DFT results

Formula	Symmetry	Functional	Remark	Formation energy from the elements [eV/atom]
Cd2Hg2Te5Zn	Cm	LDA	-	-0.21
Sr2BaPbS4	P2/m	RPA@r2SCAN	-	-2.06
CNbV	R3m	RPA@r2SCAN	-	-0.42
AgBHg2SSe3	Pmn21	LDA	doubtful: it includes the strain energy of another functional's geometry	-0.16
Ba4S8SiSn	Pm	r2SCAN+rVV10	-	-1.87
Ti3Te4	R-3m	rVV10	-	-0.45
Sc2CoPd	P4/mmm	r2SCAN	-	-0.67
PdAg2Sn4	R-3m	SevenNet-0 (machine-learned potential)	-	-0.17